Calculations on Li₂S₄SnSr in I4̄2m (uniaxially strained by +2.4% along [100]) with PBE yield a CBM effective mass of 0.48 m₀.

With r²SCAN, we obtain for Ba₂O₉SrTi₃ in Pm (-2.4% (001) biaxial strain) a CBM effective mass of 0.65 m₀.

Calculations on AlB₃N₄ in Pmm2 (at a pressure of 3 GPa) with GLLB-SC yield a CBM effective mass of 0.79 m₀.

With PBEsol, we obtain for CdO₆V₂ in C2/m (lattice fixed to that of ZnV₂O₆) (remark: doubtful) a CBM effective mass of 5.55 m₀.

With PBEsol, we obtain for BiLiO₃ in R3̄c (-2% (0001) biaxial strain) a CBM effective mass of 0.55 m₀.

Calculations on Ba₃O₉Sn₂Zr in P4/mmm with LAK yield a CBM effective mass of 0.30 m₀.

With PBEsol, we obtain for In₅N₈Sc₃ in P222 a CBM effective mass of 0.24 m₀.

Calculations on 10H-SZn (+1.6% (0001) biaxial strain) with LDA yield a CBM effective mass of 0.16 m₀. Experimentally, unstrained SZn (phase not stated) has an electron mass of 0.28 m_e (at Γ).